Computed values

## tetragonal TlSr2Na2 in #139
r2SCAN results
V_zz at the Na nucleus: -0.10 ×10²¹ V/m²
η_Q(Na): 0.00
unsigned quadrupole coupling constant (QCC) of Na: 0.259 MHz
highest NQR transition frequency for Na: 0.129 MHz
V_zz at the Sr nucleus: 1.55 ×10²¹ V/m²
η_Q(Sr): 0.00

## orthorhombic ErAsTe in #62
r2SCAN results
V_zz at the As nucleus: -27.9 ×10²¹ V/m²
η_Q(As): 0.34
unsigned quadrupole coupling constant (QCC) of As: 210 MHz
highest NQR transition frequency for As: 107 MHz
V_zz at the Te nucleus: 5.89 ×10²¹ V/m²
η_Q(Te): 0.28

## monoclinic Ga2AgMg in #15
r2SCAN results
V_zz at the Ga nucleus: 4.70 ×10²¹ V/m²
η_Q(Ga): 0.94
unsigned quadrupole coupling constant (QCC) of Ga: 19.5 MHz
highest NQR transition frequency for Ga: 11.1 MHz

## orthorhombic Sn4Mn4Sm3 in #71
r2SCAN results
V_zz at the Mn nucleus: -2.92 ×10²¹ V/m²
η_Q(Mn): 0.30
unsigned quadrupole coupling constant (QCC) of Mn: 23.3 MHz
highest NQR transition frequency for Mn: 6.87 MHz

## tetragonal AlGaCu4Ti2 in #123
r2SCAN results
V_zz at the Cu nucleus: -0.43 ×10²¹ V/m²
η_Q(Cu): 0.95
unsigned quadrupole coupling constant (QCC) of Cu: 2.27 MHz
highest NQR transition frequency for Cu: 1.29 MHz
V_zz at the Ga nucleus: 0.31 ×10²¹ V/m²
η_Q(Ga): 0.00

## monoclinic Ag2Cl2F in #9
r2SCAN results
V_zz at the F nucleus: 8.00 ×10²¹ V/m²
η_Q(F): 0.52

## tetragonal PdRhTiGe in #119
r2SCAN results
V_zz at the Ti nucleus: 0.78 ×10²¹ V/m²
η_Q(Ti): 0.01
unsigned quadrupole coupling constant (QCC) of Ti: 4.68 MHz
highest NQR transition frequency for Ti: 1.00 MHz
V_zz at the Rh nucleus: 0.56 ×10²¹ V/m²
η_Q(Rh): 0.04

## tetragonal ordered Hf0.5Zr0.5O2 in #88
r2SCAN results
V_zz at the Hf nucleus: 15.1 ×10²¹ V/m²
η_Q(Hf): 0.00
unsigned quadrupole coupling constant (QCC) of Hf: 1232 MHz
highest NQR transition frequency for Hf: 264 MHz
V_zz at the Zr nucleus: 6.11 ×10²¹ V/m²
η_Q(Zr): 0.00